Simulation summary

According to r²SCAN, MnSi2Y2 in C2/m (remark: metallic, and in good metals electrons carry most of the heat) has a ratio of bulk to shear moduli (K/G) of 1.24, a longitudinal wave speed cL of 6.18 km/s, a shear wave velocity of 3.85 km/s, a mean sound velocity vm of 4.24 km/s, a θ_Debye of 464 K and a κL,min of 1.0 W/m·K.

According to r²SCAN, HfScSn4 in Amm2 (remark: metallic, and in good metals electrons carry most of the heat) has a ratio of bulk to shear moduli (K/G) of 1.69, a longitudinal wave speed cL of 4.13 km/s, a shear wave velocity of 2.38 km/s, a mean sound velocity vm of 2.64 km/s, a θ_Debye of 276 K and a κL,min of 0.61 W/m·K.

According to r²SCAN, CLi4O4 in Cm has a volume per atom of 10 Å3/atom.

At the r2SCAN shifted to the HSE06 gap level, TlBa2NpO6 in C2/m shows a n∞ of 2.17, an ε_inf of 4.71, an optical constant n at 589 nm of 2.29, a long-wavelength Δn of 0.038, an optical anisotropy Δn (589 nm) of 0.049 and a direct absorption onset at α = 1 μm⁻¹ of 2.51 eV.

According to r²SCAN, CaMg5Ga2 in Immm has a reflectance (λ = 450 nm) of 69 %, a reflectance (λ = 550 nm) of 67 %, a reflectance (λ = 633 nm) of 67 % and a reflectance (λ = 650 nm) of 67 %.

According to r2SCAN+rVV10, vacancy-ordered double perovskite cesium hexabromotitanate has an electron band mass of 3.10 m_0.

At the r²SCAN level, AuBiO2 in R-3m shows an E_f of -0.7 eV atom⁻¹.

According to r²SCAN, Sr2BeP2 in Cmc21 has an elastic stiffness constant C11 of 122 GPa, an elastic stiffness constant C12 of 27.5 GPa, an elastic stiffness constant C13 of 19.6 GPa, an elastic stiffness constant C22 of 79.3 GPa, an elastic stiffness constant C23 of 42.6 GPa and an elastic stiffness constant C33 of 62.4 GPa.